Computed values

aqueous [Sr(C3H3O4)(H2O)6]⁺, dodecahedral, singlet, ligand bound by 2 carboxyl O, protonated at carboxyl O; ligand, in any protonation state: malonate by ωB97M-V/SMD//B3LYP-D4 with no outer waters → smallest Wiberg bond index for carboxy O atoms bound to Sr 0.05, largest Wiberg bond index between Sr and a carboxyl O of the ligand 0.06, Wiberg bond index (WBI) of the Sr–water bond 0.05